With DFT (PBEsol), we obtain for trigonal Ti4ScLuLi8Te13 (#156) (remark: the magnetic order is undecided) a magnetization M of 0.07 μB/atom.
Calculations on monoclinic IrBiYO5 (#14) with r2SCAN+rVV10 yield a magnetization M of 0.00 μB/atom.
Calculations on tetragonal MnErSi (#129) with DFT (r2SCAN) (remark: 4f moments left out) yield a magnetization M of 0.00 μB/atom.
With r2SCAN+rVV10, we obtain for monoclinic Mn2CN2S2 (#12) a magnetization M of 0.00 μB/atom.
With r2SCAN+rVV10, we obtain for orthorhombic V3Sb4 (#69) a magnetization M of 0.00 μB/atom.
Calculations on spinel Sn3N4 (#227) with r2SCANh yield a magnetization M of 0.00 μB/atom.
Calculations on monoclinic AuBiCeCaO6 (#10) with DFT (PBEsol) yield a magnetization M of 0.00 μB/atom.
With r2SCAN+rVV10, we obtain for monoclinic Cu3NiCo2As3 (#11) (remark: the magnetic order is undecided) a magnetization M of 0.06 μB/atom.
Calculations on orthorhombic MgSc3Si (#64) with DFT (r2SCAN) (remark: the magnetic order is undecided) yield a magnetization M of 0.28 μB/atom.
With DFT (r2SCAN), we obtain for orthorhombic Ti5Si2O (#55) a magnetization M of 0.00 μB/atom.
With DFT (r2SCAN), we obtain for orthorhombic AlCuS2 (#21) a magnetization M of 0.00 μB/atom.
Calculations on trigonal Mg2SbSe3Br (#164) with r2SCAN+rVV10 yield a magnetization M of 0.00 μB/atom.
Calculations on hexagonal AgMoAsS (#186) with r2SCAN+rVV10 yield a magnetization M of 0.00 μB/atom.
Calculations on AgAl3O5 (P-3m1) with DFT (r2SCAN) yield a magnetization M of 0.00 μB/atom.
With r2SCAN+rVV10, we obtain for monoclinic Cu3Ti3Sb4 (#14) (remark: the magnetic order is undecided) a magnetization M of 0.00 μB/atom.
Calculations on hexagonal CdTi4B6 (#187) with DFT (r2SCAN) yield a magnetization M of 0.00 μB/atom.
With DFT (r2SCAN), we obtain for monoclinic HfY2CaSe6 (#14) a magnetization M of 0.00 μB/atom.
Calculations on orthorhombic RhBa2O5 (#62) with DFT (r2SCAN) yield a magnetization M of 0.00 μB/atom.
Calculations on rock-salt YS with DFT (r2SCAN) yield a magnetization M of 0.00 μB/atom.
With DFT (r2SCAN), we obtain for monoclinic CuNiV2 (#11) a magnetization M of 0.03 μB/atom.
With DFT (r2SCAN), we obtain for Li2MnGe (I4/mmm) a magnetization M of 0.00 μB/atom.
Calculations on tetragonal Au4Ag2Ra (#136) with DFT (r2SCAN) yield a magnetization M of 0.00 μB/atom.
Calculations on trigonal Ta3N2 (#162) with DFT (r2SCAN) yield a magnetization M of 0.00 μB/atom.
With r2SCAN+rVV10, we obtain for monoclinic Zr2ThSe3S3 (#12) a magnetization M of 0.00 μB/atom.
Calculations on Be2BO2(BO3) (Ima2) with DFT (r2SCAN) yield a magnetization M of 0.00 μB/atom.
Calculations on orthorhombic La2SiO4 (#63) with DFT (r2SCAN) yield a magnetization M of 0.00 μB/atom.
With DFT (r2SCAN), we obtain for cubic Fe21W2B6 (#225) a magnetization M of 1.60 μB/atom.
With DFT (r2SCAN), we obtain for tetragonal RuIn2O6 (#136) (remark: the magnetic order is undecided) a magnetization M of 0.22 μB/atom.
Calculations on hexagonal AlZnN (#186) with DFT (r2SCAN) yield a magnetization M of 0.00 μB/atom.
Calculations on NiPd2O5 (P21/c) with r2SCAN+U yield a magnetization M of 0.00 μB/atom.
Calculations on TiCrB4 (R-3m) with DFT (r2SCAN) yield a magnetization M of 0.00 μB/atom.
Calculations on triclinic W2SrO7 (#1) with DFT (r2SCAN) yield a magnetization M of 0.00 μB/atom.